Simulation summary

Crystal, System, Method, Shortest nonbonded H···S distance between adsorbate H and surface S [Å]
SiH(NMe2)3 adsorbed on a free monolayer of MoS2, 0.72 intact molecules per nm², r2SCAN+rVV10, 2.78